When SrZn₄Sb₄ (I4/m) is calculated with r2SCAN, the density of electronic states g(E) within roughly 0.2 eV on either side of the Fermi level is 0.375 states/eV per atom.